Calculated properties

DFT (PBEsol) predicts that TiCoCu (space group P4/nmm) has a mean density of states in a window of roughly ±0.2 eV centred on EF of 0.782 states/eV per atom, a spin polarization near the Fermi level of -35.13 %, a maximum spin magnetic moment on a single atom of 0.602 Bohr magnetons and a total energy with respect to the Cmcm structure of 74.82 meV atom⁻¹.
r2SCAN meta-GGA predicts that NiFe3Co4 (space group P-4m2, tetragonal) (pressurized to 6 GPa) has a mean density of states in a window of roughly ±0.2 eV centred on EF of 0.564 states/eV per atom, a spin polarization near the Fermi level of -47.20 %, a maximum spin magnetic moment on a single atom of 2.958 Bohr magnetons and an orbital moment m_orb of the most strongly magnetic element of 0.051 Bohr magnetons.